A sheet of VPtSe3Te (Pm) (1 layer) was studied in TM, where its theoretical E_gap equals 0.00 eV.
Within PBEsol, Heusler TiCo2Ge (110) (8.2 Å thick layer) is found to have a total magnetic moment per atom of 0.15 μ_B/atom.
Within HSE06, a neutral Pd monovacancy (V_Pd) (site 4 of 4) in Hf2Pd9Bi (P4/mmm, tetragonal) (24-atom simulation cell, with respect to the elemental phases) (remark: doubtful: it includes the strain energy of another functional's geometry) is found to have an energy of formation of 1.80 eV.
Within HSE06, a neutral S monovacancy (V_S) (site 1 of 2) in Zr6B2CS3 (P-1, triclinic) (36-atom supercell) is found to have a N(E) within ~0.4 eV of E_F of 0.262 states/eV per atom.
Within r2SCAN, a neutral O interstitial (O_i) in argyrodite Li6PO5Br (52-atom supercell) (remark: doubtful: the run may have ended in a false, metastable or unconverged electronic or spin state) is found to have a theoretical largest eigenvalue gap in the neighborhood of the Fermi level of 5.588 eV and a theoretical highest occupied to lowest unoccupied eigenvalue gap of 0.000 eV.
Within HSE06, Na3CuHg2Ge2S8 (C2, monoclinic) is found to have a theoretical density of 4.087 g/cm^3, an average distance from each atom to its closest neighbor of 2.359 Å, a lattice parameter a of 7.921 Å, a b-axis lattice constant of 12.10 Å, a c-axis length of 7.932 Å and an angle between the a and c axes of the conventional cell of 90.15 degrees.
An In-on-Hf substitution (In_Hf) in ordered Hf0.5Ti0.5Te2 (Imma, orthorhombic) (substitution level 1/4) was studied in r2SCAN, where its lattice parameter a equals 7.876 Å, its b-axis lattice constant equals 8.204 Å, its c-axis length equals 11.41 Å, its ⟨d_NN⟩ (dopant site, 6-fold coordination) equals 2.971 Å and its atomic volume change ΔΩ/Ω_0 equals 1.332 %.
Within PET-OMat-S (machine-learned potential), a neutral C monovacancy (V_C) in hafnium indium carbide MAX phase (32-atom simulation cell, with respect to the elemental phases) is found to have an energy of formation of 3.37 eV.